DFT results

r²SCAN predicts that the (10-10) surface plane of Sc<sub>3</sub>Ga<sub>4</sub>Ge<sub>2</sub> [P-62m] (17.8 Å thick film) has an electronic DOS in a window of about ±0.2 eV centered on the Fermi energy of 0.500 states/eV per atom.

OFR2 gives the (110) surface of Mg5Sn2 [Ibam] (13.1 Å film) an electronic DOS in a window of about ±0.2 eV centered on the Fermi energy of 0.331 states/eV per atom.

TM gives the (0001) surface plane of Pt<sub>3</sub>Ag<sub>2</sub> [R-3m] (11.7 Å thick film) an electronic DOS in a window of about ±0.2 eV centered on the Fermi energy of 0.517 states/eV per atom.

LDA predicts that a (101) film of Fe<sub>2</sub>Co<sub>2</sub>Pd (thickness t ≈ 11 Å (ordered-cell indices)) has an electronic DOS in a window of about ±0.2 eV centered on the Fermi energy of 0.919 states/eV per atom, a spin polarization P close to the Fermi level of -48.10 % and a maximum local spin moment of 3.051 μ_B.

r²SCAN predicts that the (0001) surface of CoPt2Al4 [R-3m] (6.8 Å film) (remark: doubtful: the average over energy may be far from the value at the Fermi level itself, and can even change the other way) has an electronic DOS in a window of about ±0.2 eV centered on the Fermi energy of 0.211 states/eV per atom.

r2SCAN+SOC gives the (100) surface plane of LaRhPdSbAs [P4/nmm] (17.9 Å thick film) an electronic DOS in a window of about ±0.2 eV centered on the Fermi energy of 0.508 states/eV per atom.

PBEsol+SOC predicts that the (110) surface plane of Fe<sub>4</sub>Al<sub>3</sub>Si [P4/mmm] (4.0 Å thick film) has an electronic DOS in a window of about ±0.2 eV centered on the Fermi energy of 1.003 states/eV per atom, a maximum local spin moment of 1.964 μ_B and a largest absolute orbital contribution to an atom's magnetic moment of 0.063 μ_B.

r²SCAN gives a (001) film of YSc<sub>2</sub>Te<sub>4</sub> (thickness ≈ 13 Å, indices referred to the ordered cell, Se substituted for the outermost Te) an electronic DOS in a window of about ±0.2 eV centered on the Fermi energy of 0.569 states/eV per atom.

PBEsol gives the (11-20) surface plane of Ti<sub>6</sub>GaC [R-3] (11.6 Å thick film) an electronic DOS in a window of about ±0.2 eV centered on the Fermi energy of 1.219 states/eV per atom.

PBEsol predicts that the (110) surface plane of Ir<sub>3</sub>Ga<sub>2</sub>Al [P4/mmm] (8.5 Å thick film) (remark: doubtful) has an electronic DOS in a window of about ±0.2 eV centered on the Fermi energy of 0.453 states/eV per atom.

LDA predicts that the (110) surface plane of WRh<sub>4</sub>Pt<sub>4</sub> [I4/mmm] (11.5 Å thick film) has an electronic DOS in a window of about ±0.2 eV centered on the Fermi energy of 1.057 states/eV per atom.

r²SCAN predicts that a sheet of Hf2TiTe6 [C2/m] (2 layers) has an electronic DOS in a window of about ±0.2 eV centered on the Fermi energy of 0.276 states/eV per atom.